First-principles data

| Formula | Space group | Theory | Remark | Result |
|---|---|---|---|---|
| NbMnIn | P63/mmc, no. 194 | rMGGAC | doubtful | spin polarisation of the electronic states near the Fermi level 6.47 % |
| CuNi2VS4 | P-42m, no. 111 | DFT-r2SCAN | - | spin polarisation of the electronic states near the Fermi level -95.62 %; maximum local spin moment 0.732 μB |